Calculated properties

Crystal & Case & Method & Remark & Highest harmonic wavenumber of the defect's atoms, with the host held [cm-1] & Bader charge of that Cl [e] \\
\hline
Cl at an interstitial site in low-density amorphous InGaZnO$_{4}$, ρ = 4.75 g cm⁻³ & charge -1, as a chloride ion, with Cl bonded to In at 2.60 Å, Ga at 2.67 Å & r²SCAN & a learned potential made the glass & 212 & -0.68 \\